| formula | symmetry | case | functional | result |
|---|---|---|---|---|
| In2Ga2PAs3 | R3m | - | PBEsol+D3(BJ) | computed energy separation between the highest filled and lowest empty states 0.000 eV |
| BiNbO4 | Pnna | N substituting for O (2-fold site), 1 in 32 | r2SCAN+D3(BJ) | total spin moment per cell 1 Bohr magnetons; maximum spin magnetic moment on a single atom 0.646 Bohr magnetons |